- As2Se5 in C2/m: TM (remark: doubtful: it includes the strain energy of another functional's geometry) formation enthalpy 0.0 eV per atom